DFT results

[r²SCAN+rVV10] 5-atom Fe cluster on TiN(111) capped by 1 ML NH occupying the N sites of the following layer (remark: an idealized termination; this method missed its lab check; reactions weren't searched for, so a lower one may exist): energy of the surface-bond-breaking configuration relative to the lowest-energy intact configuration = -2.39 eV
[r²SCAN+rVV10] Mn_6 on single-layer MoTe₂ (remark: this method missed its lab check; reactions weren't searched for, so a lower one may exist): energy of the surface-bond-breaking configuration relative to the lowest-energy intact configuration = -6.13 eV
[r²SCAN+rVV10] Re_6 on the α-cristobalite SiO₂(101) surface, surface F concentration 4.9 nm⁻² (remark: this method missed its lab check; reactions weren't searched for, so a lower one may exist): energy of the surface-bond-breaking configuration relative to the lowest-energy intact configuration = -2.39 eV
[r²SCAN+rVV10] Nb4/MoS₂ monolayer, freestanding, with 1 in 16 top S atoms vacant (remark: this method missed its lab check; reactions weren't searched for, so a lower one may exist): energy of the surface-bond-breaking configuration relative to the lowest-energy intact configuration = -3.09 eV